HSE06 run on bixbyite In2O3 [Ia-3], N on O's site next to Si on In's site, charge +1, spin 1/2, on the In site with 6 O at a mean 2.19 Å, about C1 symmetry, nucleus: In with 5 O at 2.13 to 2.40 Å and 1 N at 2.14 Å, 2.14 Å from the atom with the most spin (remark: this charge is never the stable one; the isotropic part lacks core polarization) finished: isotropic part of the ¹¹⁵In hyperfine interaction = -206 MHz, anisotropic ¹¹⁵In hyperfine interaction constant b (A∥ = a + 2b) = -4.23 MHz